Computed values

| Formula | Symmetry | Case | Theory | Remark | Result |
|---|---|---|---|---|---|
| HfSiO4 (hafnium(IV) silicate) | I4_1/amd, No. 141 | Fe atom occupying a Hf lattice site, charge -2, spin 2, about D2d symmetry, nucleus: Fe with 8 O at 2.16 to 2.39 Å, part of the defect and with the most spin | HSE06 | transition-metal guests' couplings missed their lab check; the orbital term is left out, and may be large | principal ⁵⁷Fe hyperfine value (smallest in size) -11.4 MHz; principal ⁵⁷Fe hyperfine value (middle in size) -28.8 MHz; principal ⁵⁷Fe hyperfine value (largest in size) -28.8 MHz; core-polarization part of the isotropic ⁵⁷Fe hyperfine coupling -32.2 MHz |
| CH3O adsorbed on Ir(211) precovered with 12.8 F per nm² | - | 1.09 nm² cell | rev-vdW-DF2 | the layer rearranges into a higher form than its reference, and a lower one may exist | shortest bond from adsorbate O to surface Ir 2.02 Å; C-H bond length within the adsorbate 1.10 Å; C-O bond length within the adsorbate 1.45 Å |
| Ga2O3 in the amorphous state | - | Ga atom (bonded to 4 O; 3.32 Å from the defect) at an O vacancy holding one H (charge +1; as H on metal; the missing O was bonded to 3 Ga; nearest metals Ga at 1.8 Å, Ga at 2.1 Å, Ga at 2.4 Å, Ga at 3.2 Å and Ga at 3.5 Å) | r²SCAN | not checked against measurements; a learned potential made the glass; without the cell's charged background, about 0.2 eV higher per unit of positive charge; with the core hole its sign may differ | initial-state Ga 1s binding-energy shift (relative to its element's mean in the defect-free film) 0.27 eV; initial-state Ga 1s binding-energy shift (relative to the same atom without the defect) 0.14 eV |
| initially bare MgO(100), after replacing 5.7 O per nm² by 2 Br each | - | 1.41 nm² cell | r²SCAN+rVV10 | a rebuilt layer, which a real surface needn't reach | shift of the vacuum level from the unmodified surface (against the potential deep in the slab) 2.38 eV |
| La in place of Hf paired with a vacancy of O at the 180° domain wall on (010) in polar orthorhombic (Pca21) Hf0.5Zr0.5O2 | - | with the tetragonal pattern reversed and the polar layers in register, which is locally Pbca, cations ordered in planes that alternate along c, charge +1, defect at (0, 0, 0) and (0.25, -0.25, 0.25) of the non-polar parent's cell, 3-fold O site, one defect per 53 Å² of wall | HSE06 on r²SCAN+rVV10 geometries | not checked against measurements; the defect's form is only metastable; a lower form, in which an atom hops or much of the host moves, isn't counted; uncorrected for its images' field, which can attract the wall | binding energy to the wall (positive if they attract) 0.063 eV |
| c-elemental silicon | - | substitutional N impurity paired with a substitutional Zn impurity, spin-polarized, total moment 1 μB at charge state 0 and 0 μB at charge state -1 | HSE06 | from an extrapolated curve; such values missed their lab check | relaxation energy (charge 0, from the geometry of charge -1) 0.14 eV; Huang Rhys factor (charge 0, from the geometry of charge -1) 12 |
| gas-phase dissociative electron attachment e⁻ + BMe2(acac) → BMe2⁻ + acac | - | acac: acetylacetonato | PBE0-D3(BJ)//ωB97X-D3(BJ) | not checked against measurements | thermochemical threshold energy at 0 K 5.60 eV |
| Al4Sb3As | P-43m | Ir on Al's site, an ordered alloy | HSE06 | - | lowest stable charge -1 e |